When the Al2CS (11-20) surface in R-3m, rhombohedral (9.6 Å film) is calculated with PBE, the surface energy is 1.44 J/m2.

When a sheet of MoSeTe in P-3m1, trigonal (2 layers) is calculated with HSE06@PBE, the ionization energy is 5.50 eV.

When ferroelectric lithium tantalate is calculated with WC, the calculated widest gap near the Fermi level is 3.657 eV and the calculated gap between filled and empty levels is 3.657 eV. Measurements on LiTaO3 (R3c) find a band gap of 4.8 eV.

We ran PBEsol on nitrogen replacing carbon (next to 3 Nb and 3 Ta) in Ti2NbTa2C5 in R3m, rhombohedral (20% N) (remark: doubtful: the average over energy may be far from the value at the Fermi level itself, and can even change the other way) and found that its density of states within about 0.4 eV of the Fermi level is 0.316 states/eV per atom.

When a neutral Ru vacancy (next to 6 Ge, 6 Ru and 1 Si) in Ru4Ge3Si in R3 (32-atom cell) is calculated with LDA, the calculated gap between filled and empty levels is 0.000 eV.

We ran PET-OMAD-S (machine-learned potential) on neutral interstitial boron in CsCl-type ruthenium monosilicide (32-atom cell, Ru-rich) and found that its formation energy is 2.91 eV.

When the cubic CsO4Cl (001) surface (8.1 Å film) is calculated with r²SCAN, the mean distance to the nearest neighbour is 1.753 Å, the distance between the film's outermost nuclei is 5.661 Å and the shortest distance between two atoms is 1.444 Å.

We ran PBEsol on the Rb2PdAgF6 (100) surface in I4/mmm, tetragonal (6.1 Å film) and found that its surface energy is 0.35 J/m2.

We ran PBEsol on the (11-20) surface of MnCoNi in P3m1 (3.6 Å film) and found that its surface energy is 2.82 J/m2.

When the In2AlPAs2 (010) surface in Cm, monoclinic (6.2 Å film) is calculated with LDA, the ionization energy is 5.37 eV.

When a sheet of boron nitride (BN) in P-6m2, hexagonal (2 layers) is calculated with LDA (remark: doubtful), the electron affinity is 2.03 eV. In the lab, BN (cubic, F-43m) shows an electron affinity of -0.3 eV.

We ran PBE+D3(BJ) on the Al3PN2 (110) surface in Cmc21, orthorhombic (15.1 Å film) and found that its electron affinity is 3.30 eV.